Calculated properties

Q: What does PBEsol give for RaS2 in C2/c (+1.6% biaxial strain in the (001) plane)?
A: The average volume per atom is 31 Å³ per atom.

Q: What does MGGAC give for hexagonal ZnSe in P6422, hexagonal?
A: The calculated bandgap is 2.1 eV.
In the lab, ZnSe (F-43m) shows a band gap of 2.6 eV (300 K).

Task: estimate the r²SCAN result for tetragonal MgCdZn2Se4 in I-42m, tetragonal.
Answer: calculated bandgap 1.9 eV

Task: estimate the PBEsol result for orthorhombic Rh2Ni2Mg3In in Fmmm, orthorhombic (-1.5% biaxial strain parallel to (100)).
Answer: average volume per atom 14 Å³ per atom

Q: What does optB88-vdW give for tetragonal Ag3Cu in I4/mmm, tetragonal?
A: The average volume per atom is 16 Å³ per atom.

Q: What does HSE06 give for cubic NaAg3ZrTe4 in P-43m, cubic?
A: The lowest q = 0 optical phonon frequency ν_opt (minus sign if imaginary) is 36.10 cm⁻¹.

Q: What does PET-MAD-S 1.6+D3(BJ) (machine-learned potential) give for rhombohedral HfZrRh2P2 in R3m, rhombohedral?
A: The bulk elastic modulus is 145 GPa.

Task: estimate the SevenNet-l3i5 (machine-learned potential) result for hexagonal La2Ni3Ga in P-6m2, hexagonal.
Answer: lowest q = 0 optical phonon frequency ν_opt (minus sign if imaginary) 55.97 cm⁻¹

Task: estimate the r2SCANh result for GaB2P3 in P3m1 (-1.6% biaxial strain in the (0001) plane).
Answer: elastic strain energy 7.527 meV/atom and ⟨σ∥⟩ (tension positive) -5.222 GPa

Task: estimate the MACE-MPA-0 (machine-learned potential) result for tetragonal HfMo3N4 in I4/mmm, tetragonal.
Answer: lowest q = 0 optical phonon frequency ν_opt (minus sign if imaginary) -158.4 cm⁻¹

Q: What does HSE06 give for hexagonal ScZrIn in P63/mmc, hexagonal?
A: The lowest q = 0 optical phonon frequency ν_opt (minus sign if imaginary) is -111.2 cm⁻¹.

Task: estimate the r²SCAN result for tetragonal CsNaLiF3 in I4mm, tetragonal.
Answer: average electronic part of the relative permittivity 2.168, long-wavelength index of refraction (isotropic average) 1.472 and birefringence (ne − no) 0.000

Q: What does SG4 give for monoclinic Ba2CN2Cl2 in C2/m, monoclinic?
A: The VRH shear modulus G is 12.69 GPa, the VRH Young's modulus is 34.26 GPa, the maximum zone-centre phonon frequency ω_max of the modelled cell is 2025 cm⁻¹, the Poisson's ratio (Voigt–Reuss–Hill average) is 0.350, the polycrystalline P-wave velocity is 3.814 km s⁻¹ and the transverse elastic wave velocity in the polycrystal is 1.830 km s⁻¹.

Q: What does LAK give for trigonal PNO in P32, trigonal (remark: doubtful: it includes the strain energy of another functional's geometry)?
A: The relative energy E_rel (reference: I212121 structure) is 22.16 meV/atom.

Task: estimate the OFR2 result for orthorhombic TaMoB2 in Amm2, orthorhombic.
Answer: formation energy from the elements -0.7 eV/atom

Q: What does HSE06 give for AuAlSe2 in P2/c?
A: The formation energy from the elements is -0.6 eV/atom.

Q: What does LDA give for hexagonal YCuP in P-6m2, hexagonal?
A: The formation energy from the elements is -1.1 eV/atom.

Q: What does r²SCAN give for hexagonal Nb6RuAlC4 in P-6m2, hexagonal?
A: The 300 K lattice-scattering resistivity in the basal plane is 68.47 μΩ·cm, the phonon-limited resistivity along the c axis at room temperature is 146.9 μΩ·cm, the electron-phonon coupling constant λ is 0.794 and the electron mean free path λ (300 K) is 2.988 nm.

Task: estimate the Stillinger-Weber (force field) result for tetragonal CdHgS2 in P-4m2, tetragonal (at a pressure of 8 GPa).
Answer: average volume per atom 22 Å³ per atom

Q: What does r²SCAN give for rhombohedral In2Al3N5 in R3m, rhombohedral (at a pressure of 5 GPa)?
A: The static relative permittivity is 9.

Task: estimate the HSE06 result for CuScS2 in I-42d.
Answer: lowest q = 0 optical phonon frequency ν_opt (minus sign if imaginary) 64.72 cm⁻¹

Task: estimate the HLE16 result for Al3P2As in I-4m2 (+2% biaxial strain in the (001) plane).
Answer: calculated bandgap 2.6 eV

Q: What does rev-vdW-DF2 give for trigonal SnInBiSe in P3m1, trigonal?
A: The lowest q = 0 optical phonon frequency ν_opt (minus sign if imaginary) is 30.75 cm⁻¹.

Q: What does PBEsol+D3 give for RbCaAs in P4/nmm?
A: The calculated direct band gap is 1.585 eV.

Q: What does HSE06 give for monoclinic Cu2In2STeSe2 in C2, monoclinic?
A: The calculated bandgap is 0.9 eV.

Task: estimate the optB88-vdW result for rhombohedral Ti2Ru3Sb2 in R3m, rhombohedral (remark: doubtful: it includes the strain energy of another functional's geometry).
Answer: formation energy from the elements -0.4 eV/atom

Task: estimate the PBEsol result for orthorhombic Al2Ga2SbAs3 in Pmm2, orthorhombic (+0.75% biaxial strain parallel to (001)).
Answer: average volume per atom 24 Å³ per atom

Task: estimate the PBEsol result for rhombohedral CdAl4As4S in R3m, rhombohedral.
Answer: bulk elastic modulus 70 GPa

Q: What does SevenNet-0 (machine-learned potential) give for tetragonal Ag2NaAsSe4 in I-4, tetragonal (same cell size and shape as Ag2CuAsSe4)?
A: The lowest q = 0 optical phonon frequency ν_opt (minus sign if imaginary) is -43.76 cm⁻¹.

Q: What does r²SCAN give for rhombohedral Be2Zn3SSe4 in R3m, rhombohedral (at a pressure of 6 GPa) (remark: without LO-TO splitting)?
A: The highest Γ-point phonon frequency is 589 cm⁻¹.

Task: estimate the r²SCAN result for Sn2SSe3 in C2.
Answer: conduction-band effective mass 0.29 m_0

Q: What does PET-OMat-S (machine-learned potential) give for tetragonal GaAl4As4Sb in I-4m2, tetragonal?
A: The average volume per atom is 25 Å³ per atom.